Crystal & Space group & System & Theory & Result \\
\hline
InGaP$_2$ & P3m1, No. 156 & - & SCAN & E$_{form}$ -0.35 eV/atom \\
BaLaRh$_2$Ge$_2$ & P4mm, No. 99 & - & PET-OMAD-S (machine-learned potential) & lowest zone-centre optic mode frequency (negative when imaginary) 74.99 cm⁻¹ \\
NaNbS3 & R-3 & - & HSE06 & E$_{form}$ -1.09 eV/atom \\
CaCoMnGe$_2$ & I-4m2, No. 119 & +1.5% equibiaxial strain in (001), other strain components zero & PBEsol & calculated bandgap 0.00 eV \\
Li$_2$H$_4$O$_2$BrI & Pmm2, No. 25 & uniaxial strain ∥ [001]: -1% & PBEsol & calculated bandgap 3.92 eV \\
Mg2NiCu3 & R-3m & - & TM & calculated bandgap 0.00 eV \\
NaLi$_2$GaI$_4$ & I4/mmm, No. 139 & - & LDA & elastic stiffness c33 52.84 GPa; elastic stiffness c44 8.78 GPa; maximum zone-centre phonon frequency ω$_{max}$ of the modelled cell 170.5 cm⁻¹; Poisson's ratio from the Hill-averaged bulk and shear moduli 0.268; v$_L$ (polycrystal) 3.015 km/s; transverse acoustic velocity v$_T$ in polycrystalline form 1.697 km/s \\
Pb$_3$SnS$_2$Se$_2$ & R-3m, No. 166 & - & MACE-MPA-0 (machine-learned potential) & average volume per atom 28.1 A^3/atom \\